DFT results

* Al2C4OSi3 (Cmc2_1): HSE06 calculated E_gap 3.42 eV
* fcc Ag(111)/cubic ScPt3(111) junction: r2SCAN+rVV10 W_sep 3.08 J/m², shortest interatomic distance across the interface 2.85 Å, work function of Ag minus that of ScPt3 -0.288 eV
* Fd-3m C(110) on Pmc21 ScAlN2(110) [wurtzite (10-10)], fit 2: r2SCAN+rVV10 shortest interatomic distance across the interface 1.38 Å
* tetragonal W2B(001)/cubic SrTiO3(100) junction: r2SCAN+rVV10 (remark: this method failed a lab check: work of separation) W_sep 3.80 J/m²
* Os3Al/amorphous ZrO2 gate stack: r2SCAN with HSE06 band edges (remark: a learned potential made the glass; doubtful) hole Schottky barrier 3.72 eV
* Fm-3m NaBr(100) on C2/c Ba2ZnO3(001): r2SCAN+rVV10 with HSE06 band edges valence band lineup (NaBr measured from Ba2ZnO3) -0.671 eV, conduction band lineup (NaBr measured from Ba2ZnO3) 0.198 eV
* P21 HfZrO4(001) [ferroelectric hafnia (100)] on Pnma LaBO3(101): r2SCAN+rVV10 W_sep 1.47 J/m², shortest interatomic distance across the interface 1.55 Å, dipole-induced potential shift at the interface 1.57 eV
* orthorhombic TiSi(110)/orthorhombic Ba2ZnBi2(010) junction: r2SCAN+rVV10 (remark: this method failed a lab check: work of separation) W_sep 0.936 J/m²
* Fm-3m Al(111) on Cmc21 Zn2PN3(100): r2SCAN+rVV10 shortest interatomic distance across the interface 1.97 Å, dipole-induced potential shift at the interface 0.776 eV
* trigonal La2O3(0001)/rhombohedral YOF(0001) junction, coincidence cell 3: r2SCAN+rVV10 W_sep 0.593 J/m², shortest interatomic distance across the interface 2.34 Å, dipole-induced potential shift at the interface 0.362 eV
* V4N (P3121): r2SCAN B0 227 GPa
* 1L-PtTe2/1L-PtSeTe: r2SCAN+rVV10 binding energy Eb 14.3 meV/Å², vertical distance between the layers 3.77 Å, interface dipole (ID) 0.0340 eV
* F-43m ZnS(110) on Fd-3m Si(110): r2SCAN+rVV10 with HSE06 band edges valence band lineup (ZnS measured from Si) -1.61 eV, conduction band lineup (ZnS measured from Si) 0.676 eV [expt.: the interface of Si with ZnS: valence band offset 0.7 eV (in size, (111) face)]
* palmierite-type Ba3V2O8(0001) on a rhombohedral Ba3As2O8(0001) substrate: r2SCAN+rVV10 with HSE06 band edges valence band lineup (Ba3V2O8 measured from Ba3As2O8) 0.226 eV, conduction band lineup (Ba3V2O8 measured from Ba3As2O8) -0.702 eV
* cubic AlAs(110) on a rhombohedral BaTiO3(11-20) substrate, coincidence cell 2: r2SCAN+rVV10 with HSE06 band edges valence band lineup (AlAs measured from BaTiO3) 1.70 eV, conduction band lineup (AlAs measured from BaTiO3) 0.0102 eV
* Pt(001) on CaO(001) (rock salt structure): r2SCAN+rVV10 (remark: this method failed a lab check: a work of adhesion's change between two substrates) W_sep 1.24 J/m², adhesion work (no more than twice the surface energy of the metal) 1.24 J/m², θc 120 deg